Simulation summary

amorphous SiO2/HfO2 with an oxide layer of 50% Ce and 50% Mg was studied in r2SCAN (remark: a learned potential made the glass), where its threshold shift equals -0.422 V and its added thickness equals 2.21 Å. Within r2SCAN, amorphous SiO2/HfO2 with an oxide layer of 75% Ca and 25% Nb (remark: a learned potential made the glass) is found to have a threshold shift of -0.777 V, an added thickness of 2.35 Å and an energy per cation from its crystalline oxide of -0.610 eV. Within r2SCAN, amorphous SiO2/HfO2 with an oxide layer of 75% Y and 25% La (remark: a learned potential made the glass) is found to have a threshold shift of -0.357 V, an added thickness of 2.64 Å and an energy per cation from its crystalline oxide of -0.188 eV. Within r2SCAN, an amorphous SiO2/HfO2 stack with an oxide layer whose cations are 75% beryllium and 25% sodium (remark: a learned potential made the glass) is found to have a threshold shift of -0.385 V, an added thickness of 1.22 Å and an energy per cation from its crystalline oxide of -0.017 eV. Within r2SCAN, an amorphous SiO2/HfO2 stack with an oxide layer whose cations are 75% lutetium and 25% aluminum (remark: a learned potential made the glass) is found to have a threshold shift of -0.116 V, an added thickness of 2.33 Å and an energy per cation from its crystalline oxide of 0.217 eV. an amorphous SiO2/HfO2 stack with an oxide layer whose cations are 75% gallium and 25% zirconium was studied in r2SCAN (remark: a learned potential made the glass), where its threshold shift equals 0.107 V, its added thickness equals 2.22 Å and its energy per cation from its crystalline oxide equals 0.355 eV. Within r2SCAN, amorphous SiO2/HfO2 with an oxide layer of 75% Ba and 25% Sc (remark: a learned potential made the glass) is found to have a threshold shift of -1.13 V, an added thickness of 2.88 Å and an energy per cation from its crystalline oxide of -1.11 eV. amorphous SiO2/HfO2 with an oxide layer of 75% Dy and 25% P was studied in r2SCAN (remark: a learned potential made the glass), where its threshold shift equals -0.384 V, its added thickness equals 2.86 Å and its energy per cation from its crystalline oxide equals -0.375 eV. an amorphous SiO2/HfO2 stack with an oxide layer whose cations are 75% magnesium and 25% vanadium was studied in r2SCAN (remark: a learned potential made the glass), where its threshold shift equals -0.298 V, its added thickness equals 2.01 Å and its energy per cation from its crystalline oxide equals -0.011 eV. amorphous SiO2/HfO2 with an oxide layer of 50% Mo and 50% Y was studied in r2SCAN (remark: a learned potential made the glass), where its threshold shift equals -0.226 V, its added thickness equals 3.54 Å and its energy per cation from its crystalline oxide equals -0.295 eV. Within r2SCAN, amorphous SiO2/HfO2 with an oxide layer of 50% Te and 50% V (remark: a learned potential made the glass) is found to have a threshold shift of -0.657 V, an added thickness of 3.62 Å and an energy per cation from its crystalline oxide of -0.293 eV. Within r2SCAN, an amorphous SiO2/HfO2 stack with an oxide layer whose cations are 75% tungsten and 25% magnesium (remark: a learned potential made the glass) is found to have a threshold shift of -0.289 V, an added thickness of 3.64 Å and an energy per cation from its crystalline oxide of 0.095 eV. an amorphous SiO2/HfO2 stack with an oxide layer whose cations are 75% scandium and 25% dysprosium was studied in r2SCAN (remark: a learned potential made the glass), where its threshold shift equals -0.182 V, its added thickness equals 2.27 Å and its energy per cation from its crystalline oxide equals 0.172 eV. an amorphous SiO2/HfO2 stack with an oxide layer whose cations are 75% tungsten and 25% gallium was studied in r2SCAN (remark: a learned potential made the glass), where its threshold shift equals 0.032 V, its added thickness equals 3.81 Å and its energy per cation from its crystalline oxide equals 0.154 eV. Within r2SCAN, an amorphous SiO2/HfO2 stack with an oxide layer whose cations are 75% zirconium and 25% yttrium (remark: a learned potential made the glass) is found to have a threshold shift of -0.120 V, an added thickness of 2.66 Å and an energy per cation from its crystalline oxide of 0.325 eV. Within r2SCAN, amorphous SiO2/HfO2 with an oxide layer of 75% Ga and 25% Eu (remark: a learned potential made the glass) is found to have a threshold shift of -0.096 V, an added thickness of 2.22 Å and an energy per cation from its crystalline oxide of 0.142 eV. an amorphous SiO2/HfO2 stack with an oxide layer whose cations are 50% germanium and 50% thorium was studied in r2SCAN (remark: a learned potential made the glass), where its threshold shift equals -0.215 V, its added thickness equals 3.00 Å and its energy per cation from its crystalline oxide equals 0.415 eV. Within r2SCAN, an amorphous SiO2/HfO2 stack with an oxide layer whose cations are 50% lutetium and 50% zirconium (remark: a learned potential made the glass) is found to have a threshold shift of -0.184 V, an added thickness of 2.58 Å and an energy per cation from its crystalline oxide of 0.281 eV. Within r2SCAN, an amorphous SiO2/HfO2 stack with an oxide layer whose cations are 75% barium and 25% gadolinium (remark: a learned potential made the glass) is found to have a threshold shift of -1.00 V, an added thickness of 3.06 Å and an energy per cation from its crystalline oxide of -1.15 eV. Within r2SCAN, an amorphous SiO2/HfO2 stack with an oxide layer whose cations are 50% cesium and 50% zirconium (remark: a learned potential made the glass) is found to have a threshold shift of -1.26 V, an added thickness of 3.27 Å and an energy per cation from its crystalline oxide of -0.776 eV. an amorphous SiO2/HfO2 stack with an oxide layer whose cations are 75% yttrium and 25% calcium was studied in r2SCAN (remark: a learned potential made the glass), where its threshold shift equals -0.576 V, its added thickness equals 2.41 Å and its energy per cation from its crystalline oxide equals -0.171 eV. an amorphous SiO2/HfO2 stack with an oxide layer whose cations are 50% beryllium and 50% yttrium was studied in r2SCAN (remark: a learned potential made the glass), where its threshold shift equals -0.148 V, its added thickness equals 1.81 Å and its energy per cation from its crystalline oxide equals 0.121 eV. Within r2SCAN, an amorphous SiO2/HfO2 stack with an oxide layer whose cations are 75% holmium and 25% dysprosium (remark: a learned potential made the glass) is found to have a threshold shift of -0.344 V, an added thickness of 2.47 Å and an energy per cation from its crystalline oxide of -0.026 eV. amorphous SiO2/HfO2 with an oxide layer of 50% Sr and 50% Ti was studied in r2SCAN (remark: a learned potential made the glass), where its threshold shift equals -0.597 V, its added thickness equals 2.48 Å and its energy per cation from its crystalline oxide equals -0.657 eV.